DFT results

- trigonal Hg2SSe in P3m1, aluminum-on-mercury substitution (Al_Hg) (next to 1 S and 3 Se), 1 in 16: AM05 (remark: doubtful: it includes the strain energy of another functional's geometry) ΔE_sub -0.96 eV
- trigonal BaSrGa3Al in P3m1, lanthanum-on-strontium substitution (La_Sr), 1 in 4: vdW-DF (remark: doubtful: it includes the strain energy of another functional's geometry) ΔE_sub -0.03 eV